DFT results

Formula & Symmetry & System & Functional & Calculated smallest direct gap [eV] \\
\hline
LiAgCl2 & P4/mmm & (110) surface, 5.3 Å film & MS2 & 3.076 \\